DFT results

ordered LaAl0.5Ga0.5 in Pm by GGA-PBEsol => density of electronic states g(E) within roughly 0.4 eV on either side of the Fermi level 1.139 states/eV per atom, maximum zone-centre vibrational frequency of the computational cell 286.9 cm^-1, mixing enthalpy with respect to Cmcm LaGa and Cmcm LaAl -6.466 meV atom⁻¹
Bi1 Nb1 O4 in Cmc21, +1.5% axial strain in the [010] direction by r²SCAN => lowest optical-branch frequency at the BZ center (negative for an imaginary mode) -104.6 cm^-1, average high-frequency dielectric constant 5.859, isotropically averaged refractive index n(λ → ∞) 2.420
Ge1 O4 W1 in I41md by GGA-PBEsol => density of electronic states g(E) within roughly 0.4 eV on either side of the Fermi level 0.426 states/eV per atom, Hill-averaged shear modulus GH 95.49 GPa, Young's modulus E in the Hill approximation 217.2 GPa, maximum zone-centre vibrational frequency of the computational cell 767.7 cm^-1, Poisson's ratio from the Hill-averaged bulk and shear moduli 0.137, longitudinal wave velocity of the polycrystalline aggregate 5.257 km/s
Fe1 Mg1 Pt2 in P4/mmm by GGA-PBEsol => density of electronic states g(E) within roughly 0.2 eV on either side of the Fermi level 0.515 states/eV per atom, Fermi velocity averaged over the Fermi surface 5.142 10⁵ m/s, spin polarisation near the Fermi level -43.26 %, highest spin moment of any atom 2.981 μB
ordered LaSn0.25Ge0.75 in Cm by HSE12s => calculated bandgap 0.00 eV
ordered Ag5Si0.5Ge0.5 in Imm2 by MS-B86bl => volume per atom 16.9 Å³/atom
Al1 Au1 in P213 by EAM (force field) => volume per atom 17.5 Å³/atom
Au1 La1 Te2 in C2/m by DFT-LDA => volume per atom 30.9 Å³/atom